Simulation summary

HSE06 ΔSCF on r²SCAN+rVV10 geometries predicts that a C atom (in C4H10AlO; bonded to H, O and 2 C) of the adsorbed product of the step O-H* + AlMe2(OiPr) → O-AlMe(OiPr)* + CH4 on amorphous SiO2 with 4.1 OH groups/nm² (surface concentration Γ = 0.69 nm⁻²) (remark: not checked against measurements; one small patch, and a learned potential made the glass; the surface is metastable, as it has a lower form; the product may have lower forms) has a chemical shift of the C 1s binding energy against C with H, O and 2 C neighbours in a free dimethylaluminium isopropoxide (DMAI) molecule of 0.05 eV.

r2SCAN predicts that substitutional Zr on the Sc site adjacent to a Sc vacancy defect in cubic scandia (Ia-3) (lowest-energy structure on the migration pathway) (remark: a rival form or path lies close; not checked against measurements) has a relaxation volume (charge state -2, electron reservoir at the VBM) of 8.8 Å^3 and a ΔV_rel (q = -2, E_F = E_C) of 6.1 Å^3.

LAK on r²SCAN geometries gives ZnO (P63mc) with Nb on 1.39% of the Zn sites (5.9×10²⁰ cm⁻³) (periodic array of neutral dopants, at the undoped r2SCAN lattice, site symmetry m, no spin-orbit coupling) (remark: not checked against measurements; another form is close in energy, and other methods may prefer it) an E_F − E_C of 1.164 eV.

binary-encounter-Bethe (BEB) theory on G0W0 levels//ωB97X-D3(BJ) predicts that gaseous CH2(SiCl3)2 (name: bis(trichlorosilyl)methane) (remark: not checked against measurements) has an electron impact energy at maximum σ_ion of 69 eV.

HISS predicts that F on N's site with added H near the interface of Si3N4 on the polar faces of GaN (interface 1 (Si3N4 on Ga-polar GaN(0001)), 1.2 Å into the GaN) (remark: one site in one model; its depth differs with its charge; not checked against measurements) has an E_b(H) at constant q = +2 (vs. free H atom, E_b > 0 means bound) of 1.60 eV, an energy released on binding a free H atom when E_F lies at the top of the GaN valence band of 4.39 eV and a H removal energy referenced to the free atom at E_F = (E_c + E_v)/2 of GaN (positive if bound) of 2.36 eV.

r²SCAN + T-matrix and Boltzmann transport gives Nb on Ga's site in β-Ga2O3 (C2/m) (octahedral Ga site, charge +1, 1 unpaired electron, no free-carrier scattering, 1e20 defects/cm³, averaged over directions) (remark: this method missed its lab check on dopants that give free carriers; the defect's scattering is probably a little low; leaves out scattering by the defect's spin or reorientation) a κ_lat at 300 K with boundary scattering (L = 20 nm) of 5.73 W/(m K), a κ_lat at 300 K with boundary scattering (L = 100 nm) of 9.22 W/(m K) and a κ_lat at 300 K with boundary scattering (L = 1000 nm) of 14.0 W/(m K).

r2SCAN gives Na on Si's site in RhSi (Pnma) a Bader charge on Na of 0.74 e, a Na magnetic moment of 0 μ_B, a relaxation volume ΔV_rel of 6.1 Å^3, a shortest Na-Rh interatomic distance of 2.52 Å and a shortest Na-Si interatomic distance of 2.77 Å.

optB88-vdW//rev-vdW-DF2 predicts that the reaction hfac* → CF3CCHC(CF3)O* + O* on Al/Cu-terminated θ-CuAl2(101) (hfac: hexafluoroacetylacetonate) (remark: the same calculation in rev-vdW-DF2 missed its lab check; the surface itself rearranges; further bonds break past the saddle) has an activation energy (E_a) relative to the adsorbed reactant state of 0.36 eV.

r2SCAN predicts that an O atom (bonded to 1 Ga and 2 Zn; 3.73 Å from the defect) at interstitial H (charge +1; as a hydroxyl; nearest metals Ga at 2.4 Å, Zn at 2.5 Å, Ga at 2.7 Å, Zn at 2.8 Å and In at 2.9 Å) in amorphous InGaZnO_x (In/Ga/Zn molar ratio 1/1/2) (remark: such values missed their lab check; a learned potential made the glass) has a ¹⁷O C_Q of 4.70 MHz and an asymmetry η_Q of the quadrupole coupling tensor of 0.44.

r²SCAN with HSE06 band edges + a polaron self-interaction correction predicts that Sr on Hf's site in HfSiO4 (I41/amd) (remark: a charge may not be stable; such peaks were too low in GaN) has an emission peak energy for radiative electron capture in charge state -1 of 4.70 eV.

HSE06 gives substitutional Fe on the Ge site in rutile germania (P4_2/mnm) (most favourable atomic arrangement for each defect charge) (remark: not checked against measurements) an E(1+/0) - E_VBM of 0.19 eV, a pressure dependence of the (+1/0) level above E_V, d(E_T − E_V)/dP of -8 meV/GPa and a ∂(E_CBM − ε(+1/0))/∂P of 61 meV/GPa.

HSE06 on r²SCAN+rVV10 geometries predicts that an O vacancy at the 180° domain wall on (010) in polar orthorhombic (Pca2₁) Hf0.5Zr0.5O2 (with the tetragonal pattern kept and the polar layers in register, cations ordered in planes that alternate along c, at -2% biaxial strain across the polar axis, charge 0, defect at (0.25, 0.75, 0.25) of the non-polar parent's cell, 3-fold O site, one defect per 53 Å² of wall) (remark: not checked against measurements) has an E_bind (defect–wall, positive when attractive) of 0.149 eV and an absolute energy difference between the two domains of 0.009 eV.

optB86b-vdW predicts that a bilayer of HfSSe (Se-Hf-S from the bottom) on HfSSe (S-Hf-Se from the bottom) in AbC CaB stacking (atomic planes listed from the bottom, A/B/C for anions and a/b/c for cations) (remark: not checked against measurements; sensitive to the choice of valence shells) has a total energy referenced to the AbC AbC stacking order of 84.28 meV per unit cell and a vertical separation between the closest atomic planes of neighboring layers of 3.646 Å.

RPBE//r²SCAN+rVV10 predicts that the reaction S(g) → S(surface) on Ag(111) slab, initially bare, with S surface coverage of 10.4 atoms per square nanometre (simulation cell with a 0.86 nm² cross-section parallel to the surface) (remark: r2SCAN+rVV10 missed its lab check; a rebuilt layer, which a real surface needn't reach) has an average ΔE of reaction over the coverage range from zero to the present coverage of -3.03 eV.

HSE06 gives an O atom (bonded to 2 Al at 1.73 Å and 1 Zn at 1.94 Å; bonded to the added Zn; 3.7 Å into the amorphous Al2O3 from the interface) at Zn on Al's site (charge -1; 5.2 Å into the amorphous Al2O3 from the interface) in a stack of amorphous InGaZn4O7 capped with amorphous Al2O3 (remark: one small model of the interface) a ground-state O partial charge from intrinsic atomic orbitals of -1.01 e.

CCSD(T)//ωB97X-D3(BJ) gives gaseous La(NMe2)2(OH) (name: bis(dimethylamido)(hydroxo)lanthanum) (remark: not checked against measurements) a vertical ionization potential of 7.34 eV, a first adiabatic ionization energy of 6.61 eV, an EA (vertical) of 0.23 eV, an adiabatic EA of 0.42 eV and a negative-ion vertical detachment energy of 0.53 eV.

HSE06 on r²SCAN geometries predicts that an O atom (bonded to 2 In and 1 Ga; 3.58 Å from the defect) at interstitial H (charge -1; as a hydroxyl; nearest metals In at 2.4 Å, Ga at 2.6 Å, In at 2.6 Å, In at 2.7 Å and In at 2.8 Å) in a-In-Ga-O (cation ratio In:Ga = 3:1) (remark: such values missed their lab check; a learned potential made the glass; it may ionize in a larger cell; metals trap two of the electrons, and in HSE06 such forms are almost never as stable as charge +1) has a ¹⁷O C_Q of 4.64 MHz.

optB86b-vdW predicts that a bilayer of GaSe-type GaInSe2 (Se-Ga-In-Se from the bottom) on ZrSe2 in AbC BaaB stacking (stacking order: bottom → top, anions: uppercase, in-plane lattices: strained to match) (remark: not checked against measurements) has a potential step ΔV (upper minus lower vacuum) of -306.4 mV, a rigid-layer shear (C) mode frequency of 11.5 1/cm and a rigid-layer breathing mode frequency of 26.9 1/cm.

r2SCAN gives Ir interstitial in a-GeSe2 (q = +1, midgap Fermi level, mean over the most stable site in each supercell) (remark: not checked against measurements; a learned potential made the glass; the guest binds to a flaw of the glass in some cells) a solution energy with bulk iridium as the reference state of -0.41 eV and a solution energy relative to a free Ir atom of -7.51 eV.

RPBE on r²SCAN geometries predicts that Al migration by the vacancy mechanism in HfB2 (P6/mmm) (on Hf's site, paired with a vacancy of Hf, rich limits set by the pure elements or spontaneous vacancies, ignoring other compounds) (remark: the same calculation in r2SCAN missed its lab check; may not be converged with the cell's size; an upper bound; a lower path may be missing; diffusion in real samples may be far faster) has a Q with thermal equilibrium vacancies (Hf-rich limit) of 9.47 eV and a Q with thermal equilibrium vacancies (B-rich limit) of 6.54 eV.

PBEsol gives a single F adatom on one-layer MoSe2 (remark: not checked against measurements) an adatom binding energy relative to the free atom (negative = bound) of -2.078 eV.

r²SCAN+rVV10 gives a wurtzite Al0.67Sc0.33N(0001) thin-film capacitor with its top and bottom Mo(110) electrodes shorted together (8 cation planes thick, ordered alloy with zigzag chains of the rarer cation, bcc Mo strained to fit the film, abrupt single-domain model, with 1/3 H added for each outermost cation at its top interface, polarized toward the top interface, planes counted from the interface that the polarization points away from) (remark: not checked against measurements) a cation ⟨q_Bader⟩ in cation layer 1 of 2.18 e, a cation ⟨q_Bader⟩ in cation layer 2 of 2.23 e, a cation ⟨q_Bader⟩ in cation layer 3 of 2.22 e, a cation ⟨q_Bader⟩ in cation layer 4 of 2.22 e, a cation ⟨q_Bader⟩ in cation layer 5 of 2.22 e and a cation ⟨q_Bader⟩ in cation layer 6 of 2.22 e.

r²SCAN+rVV10 predicts that the reaction GeH4(g) → GeH3* + H* (dissociative adsorption; GeH3 goes to the N atom and H to the Al atom) at two bonded surface atoms (bare Al and bare N) on clean AlN(10-10) surface (cell cross-section 1.23 nm² parallel to the surface) (remark: not checked against measurements) has an adsorption energy before reaction (negative if bound) of -0.56 eV, a reaction energy with the separated reactants as the zero of energy, to the product of -2.06 eV and a reaction energy at the most stable site found, from separated reactants to product of -2.30 eV.

r²SCAN+rVV10 gives the short-circuited W(110)/Pca2_1-Hf0.5Zr0.5O2(001)/W(110) heterostructure (8 cation monolayers, ordered alloy, bcc W electrodes strained to the film's in-plane lattice, abrupt single-domain, P up relative to a cubic fluorite reference, one O added between cation planes 5 and 6 numbered from the bottom, 1 per 79 Å², neutral supercell) (remark: not checked against measurements) a number of electrons accepted from the defect by the atoms of the bottom electrode itself, from Bader charge analysis of -0.13, a Bader electron transfer ΔN (defect → top-electrode atoms) of -0.45 and a Bader charge of the added O of -1.28 e.

harmonic transition-state theory on RPBE//rev-vdW-DF2 predicts that the reaction Ir(cyclo[CCH2CH2CHCHCH2CH2CH])(Cp)* → Ir(Cp)* + cyclo[CCH2CH2CHCHCH2CH2CH]* on Ir(211) (remark: the barrier may be far too high, as the path may not begin at the reactant's lowest pose) has a lg(k_fwd/s⁻¹) at 200 °C of 3.8, a lg(k_fwd/s⁻¹) at 300 °C of 5.5, a lg(k_fwd/s⁻¹) at 400 °C of 6.7 and a log₁₀(k_−1/s⁻¹), reverse step, per site with θ = 1 for each reacting adsorbate, T = 300 °C of -4.6.

B3LYP-D4/C-PCM gives the aqueous cleavage of the Si-Si bond of Si(OH)3-SiH2CH3 (a cluster model of carbon-doped silicon) by water (associative pathway in pure water, 3 extra explicit H2O) (remark: this method missed its lab check) a ΔG at 25 °C from the lower to the upper of the two points defining the ωB97M-V barrier of 135.8 kJ mol⁻¹.

ωB97M-V/C-PCM//B3LYP-D4 predicts that the aqueous cleavage of the Si-O bond of Si(OH)2-O in the ring Si(OH)2O(SiH2O)3 (a cluster model of SiO2) by HF (3 further explicit waters, etchant at 1 mol/L, associative path) (remark: this method missed its lab check) has a ΔG‡(25 °C, largest rise from reactants or any earlier minimum) of 71.1 kJ mol⁻¹ and a common logarithm of the transition-state theory (TST) rate per bond per second in 1 molar etchant at 25 °C of 0.3.

HISS gives substitutional carbon (C_O) with additional hydrogen near the a-Al2O3/a-InGaZnO4 heterointerface (3.5 Å from interface 2 on the amorphous InGaZnO4 side) (remark: one site in one model; includes a wider rearrangement of the stack; an unsure charge correction; the passivant doesn't stay bonded at the defect; not checked against measurements) a binding energy with respect to atomic H (positive = exothermic binding) at E_F = E_V of amorphous InGaZnO4 of 5.52 eV and an E_b(H) at E_F = midgap of a-InGaZnO4 (vs. free H atom, E_b > 0 means bound) of 3.74 eV.

r2SCAN predicts that oxygen vacancy near the Al2O3/Si(001) interface (2.3 Å inside the a-Al2O3 layer, measured from interface 2 at the lower Si (001) face, site with 3 Al neighbours) (remark: one site in one model; one charge is only metastable; the glass itself may hold the carrier; includes a wider rearrangement of the stack; the same calculation in HSE06 missed its lab check) has a (+1/0) charge transition level above the Si VBM of 0.97 eV.

one-shot HSE06 on r²SCAN+rVV10 orbitals and geometries predicts that a free-standing (0001) film of 4 cation layers cut from hexagonal (P-3m1) La2O3 (indexed on a 3.9 × 3.9 × 6.1 Å cell, 2×2 cell, with 3 HCl taken up on each face per 53 Å² cell) (remark: not checked against measurements; the film left that phase as it relaxed, and what it became depends on the search; the phase may yet survive in DFT) has a slab energy in excess of the bulk crystal and free HCl at 0 K, divided by the total area of both surfaces of -1.130 J/m², a ΔE vs. bulk hexagonal (P-3m1) plus isolated HCl at 0 K of -471.1 meV per cation and a binding energy per adsorbed HCl relative to the pristine film (negative for favorable binding) of -2.059 eV.

r2SCAN predicts that a Zn atom (bonded to 5 O at 1.91 to 2.37 Å) in amorphous In-Ga-Zn oxide (In:Ga:Zn = 4:1:1) (defect-free, quenched sample 5) (remark: such values missed their lab check; a learned potential made the glass) has a ⁶⁷Zn C_Q of -21.8 MHz and an asymmetry η_Q of the quadrupole coupling tensor of 0.51.

PBEsol ΔSCF on r²SCAN+rVV10 geometries predicts that a C atom (bonded to 3 H and C; one of 2 alike) of intact adsorbed ZnEt2 on bare amorphous Al2O3 (coverage 0.90 per nm²) (remark: not checked against measurements; one small patch, and a learned potential made the glass; at best metastable, as a reacted form is lower; a bond of the surface opens) has a ΔBE(C 1s) relative to the C bonded to 3 H and C in gaseous diethylzinc of -0.70 eV.